Simulation summary

formula	symmetry	theory	states at the Fermi level [per eV per atom]
CuPdSrZn2	Imm2	DFT-r2SCAN	0.44
Hf3Ni7	P-1	DFT-r2SCAN	0.60
Zr3Ge2	P4/mbm	DFT-r2SCAN	0.76
Ta4NiSi	I422	DFT-r2SCAN	0.46
FeRhSb4	P-1	DFT-r2SCAN	0.45
Al3CuSc2	R-3m	DFT-r2SCAN	0.66
CuLaSi3	Cmmm	DFT-r2SCAN	0.22
Pr5Ge3C	P63/mcm	DFT-r2SCAN	0.97
AsCTa3	Cmcm	DFT-r2SCAN	0.39
BaO3Rh	P6_3/mmc	DFT-r2SCAN	0.47
MgNi6Si4	P-6m2	DFT-r2SCAN	0.32
As	Cmce	r²SCAN+rVV10	0.005
Cu4IrZn	Cmmm	DFT-r2SCAN	0.37
Sr2Sb	I4/mmm	r²SCAN+rVV10	0.27
Sb3TeY4	Pmmm	r²SCAN+rVV10	0.25
Al10Ca7	R-3m	DFT-r2SCAN	0.31
skutterudite P12PrRu4	-	DFT-r2SCAN	0.25
Ga4La3Ru2	C2/m	DFT-r2SCAN	0.44
Ir3La2Mn	R-3m	DFT-r2SCAN	0.63
Cu2In9Y3	Immm	DFT-r2SCAN	0.37
FeMnP2	Pmc2_1	DFT-r2SCAN	0.32
CoHfIn	Cmcm	DFT-r2SCAN	0.38
SrIrCuGe2	I-4m2	DFT-r2SCAN	0.46
TbNiSn	Pnma	DFT-r2SCAN	0.56